DFT results

clean Pt(111), reaction AcOH → C2H3O2* + H* (by C-H scission; AcOH = acetic acid), supercell area of 1.07 nm² by r2SCAN+rVV10 (remark: not checked against measurements; its electronic state is in doubt) → reaction energy (from the separated reactants to the adsorbed products, with the surface annealed) -0.94 eV
oxygen interstitial defect in a-In-Zn-O, In/Zn = 2/1, at a site where it rests at charge 0 as a peroxide ion, with O bonded to In at 2.26 Å, In at 2.31 Å, In at 2.34 Å, and O bonded to In at 2.22 Å, In at 2.33 Å, Zn at 2.47 Å by hybrid DFT (HSE06) (remark: a learned potential made the glass; not checked against measurements, and a related check on crystals missed; a single hole may be bound too weakly; one site in one model) → transition level below conduction band (0/-1) 0.21 eV, transition level below conduction band (-1/-2) 1.04 eV, transition level above valence band (0/-1) 1.76 eV, transition level above valence band (-1/-2) 0.93 eV
RuAl (ruthenium monoaluminide) (Pm$\bar{3}$m), S$_\text{i}$ diffusion, H$_2$S/H$_2$ atmosphere at 1 bar per gas, treated as a dilute solid solution with no compound precipitation by PBEsol + harmonic transition-state theory on rescaled r2SCAN geometries and vibrations (remark: not checked against measurements) → log10 of the permeability in atoms/(m s) (100 °C) -33.5, log10 of the permeability in atoms/(m s) (400 °C) -9.6, log10 of the permeability in atoms/(m s) (800 °C) 1.6
ZnO (zinc monoxide), zinc-site magnesium adjacent to zinc-site magnesium, charge state 0 by DFT (r2SCAN) (remark: such values missed their lab check) → initial-state O 1s binding-energy shift from the perfect crystal (one atom 1.1 Å from the defect's centre) -0.50 eV, initial-state O 1s binding-energy shift from the perfect crystal (one atom 2.1 Å from the defect's centre) -0.24 eV, initial-state O 1s binding-energy shift from the perfect crystal (mean over 2 atoms 2.6 Å from the defect's centre) -0.25 eV, initial-state O 1s binding-energy shift from the perfect crystal (mean over 2 atoms 3.1 Å from the defect's centre) -0.26 eV, initial-state O 1s binding-energy shift from the perfect crystal (one atom 3.4 Å from the defect's centre) -0.24 eV
Pca2_1 Hf$_{0.5}$Zr$_{0.5}$O$_2$ (001) slab in vacuum (6 cation layers), polar axis c, Hf and Zr in alternate planes, 1×2 cell, with 2 × (OH⁻ added on the positive face and H⁺ added on the negative face), doped with 1 Ge for Hf per 53 Å² cell, dopants in the middle layers by r2SCAN+rVV10 (remark: not checked against measurements; sensitive to the arrangement of H; the k-mesh can miss a band edge) → ionisation energy (polarization's positive face) 6.93 eV, ionisation energy (polarization's negative face) 5.49 eV, electron affinity (polarization's positive face) 3.16 eV, electron affinity (polarization's negative face) 1.72 eV, theoretical band gap (counting any surface states) 3.77 eV
the gas-phase reaction Ti(NMe2)3(OEt) → Ti(NMe2)3(OH) + C2H4 by ωB97M(2)//PBE0-D3(BJ) (remark: not checked against measurements) → reaction enthalpy at 298 K 68.4 kJ/mol
N on O's site in amorphous In-Ga-Zn oxide (In:Ga:Zn = 5:1:6), at an O site originally bonded to Zn at 1.97 Å, In at 2.05 Å, In at 2.12 Å, Zn at 2.33 Å, Fermi level at the conduction band minimum, against ½N2 and ½O2 by hybrid DFT (HSE06) (remark: a learned potential made the glass; not checked against measurements, and a related check on crystals missed; one site in one model) → formation energy (charge +1) 5.19 eV, formation energy (charge -1) 3.91 eV
gas-phase reaction YCp3(OH2) → YCp3 + H2O by a collision-limit estimate on r2SCAN-D4//PBE0-D3(BJ) (remark: not checked against measurements) → log10 of an upper bound on the high-pressure rate constant in s⁻¹ (200 °C) 10.2, log10 of an upper bound on the high-pressure rate constant in s⁻¹ (300 °C) 11.2, log10 of an upper bound on the high-pressure rate constant in s⁻¹ (400 °C) 11.8
AlN (aluminium nitride), aluminum-site tantalum, lowest-energy configuration for each charge state by hybrid DFT (HSE06) (remark: not checked against measurements) → lowest principal value of the elastic dipole (positive if it expands the crystal) (charge +2, Fermi level at the valence band top) 3.7 eV, middle principal value of the elastic dipole (positive if it expands the crystal) (charge +2, Fermi level at the valence band top) 3.7 eV, highest principal value of the elastic dipole (positive if it expands the crystal) (charge +2, Fermi level at the valence band top) 16.4 eV
Si (elemental silicon), cobalt at a substitutional site by DFT (r2SCAN) → unpaired electrons (charge +1) 0.0, unpaired electrons (charge 0) 1, local moment on the Co atom (charge 0, in its PAW sphere) 0.77 μB
SiHCl$_2$* dissociation to SiCl$_2$* + H* at the (111) surface of rhodium by r2SCAN+rVV10//rev-vdW-DF2 (remark: not checked against measurements; the slab's lower magnetic state isn't used) → reaction energy (each species adsorbed separately) -0.83 eV
reaction SiHFCl$_2$(g) + e⁻ → SiHCl$_2$⁻(g) + F(g) by B2GP-PLYP-D3(BJ)//ωB97X-D3(BJ) (remark: not checked against measurements) → thermochemical threshold energy at 0 K 4.33 eV
GaN (gallium mononitride), gallium-site gold, 1 × 10^20 defects per cm^3, each with charge +1 and 3 unpaired electrons, no scattering by free carriers, mean over crystal directions by r2SCAN + T-matrix and Boltzmann transport (remark: this method missed its lab check on dopants that give free carriers; the defect's scattering is probably a little low; leaves out scattering by the defect's spin or reorientation) → reduction of the lattice thermal conductivity at 300 K 64 %, added thermal resistivity at 300 K 7.4 m K/kW
VSi$_2$ (vanadium disilicide) (P6$_2$22), Si lattice sites left vacant at random, 3.2 defects per 100 lattice sites, i.e. 5% of the Si sublattice, static lattice, directionally averaged by r2SCAN + Kubo-Greenwood on PBEsol geometries (remark: not checked against measurements; the host has few or slow carriers, so it may be off severalfold) → residual resistivity 129 μΩ cm, residual resistivity per defect concentration 41 μΩ cm per % of sites
gas-phase dissociative ionization e⁻ + MoMe(CO)3 → MoMe(CO)2⁺ + CO + 2 e⁻ by ωB97M-V//ωB97X-D3(BJ) (remark: not checked against measurements) → thermochemical threshold energy at 0 K 8.52 eV
reorganized amorphous SiO$_2$ surface with F after removal of 2.8 O/nm² and addition of 2 F in place of each, cell area 1.45 nm² by rev-vdW-DF2//r2SCAN+rVV10 (remark: one patch of a glass that a learned potential made) → shift of the vacuum level from the unmodified surface (against the potential deep in the slab) 0.03 eV
a-HfO$_2$ functionalized with OH at 6.7 groups/nm², N atom (bonded to N and C, and to Hf of the surface) of intact adsorbed benzotriazole, surface concentration Γ = 0.84 nm⁻² by PBEsol ΔSCF on r2SCAN+rVV10 geometries (remark: not checked against measurements; one small patch, and a learned potential made the glass) → core-level N 1s binding-energy shift (relative to N bonded to N and C in gaseous benzotriazole) -0.58 eV
alpha-MoSi2 (I4/mmm), (110) top surface, current along [1-11], single crystal with fully diffuse surfaces by r2SCAN + a Boltzmann size-effect model (remark: not checked against measurements; its bulk resistivity comes from a calculation that missed its lab check) → thin-film resistivity at 295 K (5 nm thick) 38.3 μΩ cm, thin-film resistivity at 295 K (10 nm thick) 27.5 μΩ cm, thin-film resistivity at 295 K (20 nm thick) 21.1 μΩ cm
gas-phase protolysis Ir(EtCp)(chd) + CH3OH → Ir(CH3O)(chd) + EtCpH, EtCpH: 1-ethylcyclopentadiene, chd: 1,3-cyclohexadiene by PBE0-D3(BJ)//ωB97X-D3(BJ) (remark: the same calculation in ωB97M-V missed its lab check on transition metals' reaction enthalpies) → reaction enthalpy at 298 K 174.8 kJ/mol
adsorbate reaction HBr* + O* ⟶ OH* + Br* on the (321) surface of molybdenum by optB88-vdW//rev-vdW-DF2 (remark: not checked against measurements) → reaction energy (each species adsorbed separately) -1.99 eV
amorphous InGaZnO4 of low density (5.24 g/cm³), In atom (neighbours O at 2.14, 2.18, 2.22, 2.23, 2.27 and 2.51 Å; nearest metal Ga at 2.97 Å; 5.29 Å from the defect) at an O vacancy (charge +1; the missing O was bonded to 1 Ga and 2 Zn; nearest metals Ga at 1.8 Å, Zn at 2.0 Å, Zn at 2.2 Å, Zn at 3.0 Å and Ga at 3.6 Å) by DFT (r2SCAN) (remark: not checked against measurements; a learned potential made the glass; this method's Ga and In couplings were 30 to 70% too small in two measured radicals; the isotropic part lacks core polarization; this form is never the stable one in HSE06) → isotropic ¹¹⁵In hyperfine coupling 61.5 MHz, principal ¹¹⁵In hyperfine value (smallest in size) 60.9 MHz, principal ¹¹⁵In hyperfine value (middle in size) 61.1 MHz, principal ¹¹⁵In hyperfine value (largest in size) 62.6 MHz
the gas-phase dissociation Mo(CF3)Cl5⁺ (rearranged) → MoCl5 + CF3⁺ by ωB97M-V//ωB97X-D3(BJ) (remark: not checked against measurements) → dissociation energy at 0 K 2.27 eV
Ir(111) slab with a p(2×2) array of O adatoms in threefold fcc positions (¼ monolayer), I atom (in HfI3; bonded to Hf) of reacted HfI4 (split into HfI3 (on Ir and O) and I (on Ir)), surface concentration Γ = 0.98 nm⁻² by r2SCAN+rVV10 (remark: other products may be lower) → bond length I-Hf 2.75 Å, height above the adsorbate-free surface's top heavy atom 4.1 Å
dissociation step *Ti(NH$_2$)Cl$_4$ → *TiCl$_4$ + *NH$_2$ on the (100) facet of TiN terminated by both N and Ti by harmonic transition-state theory on optB88-vdW//rev-vdW-DF2 (remark: the same calculation in rev-vdW-DF2 missed its lab check on barriers) → log10 of the forward rate constant in s⁻¹ (200 °C) 1.2, log10 of the forward rate constant in s⁻¹ (300 °C) 3.2, log10 of the forward rate constant in s⁻¹ (400 °C) 4.7, log10 of the backward rate constant in s⁻¹ (300 °C, per site at unit coverages) 2.2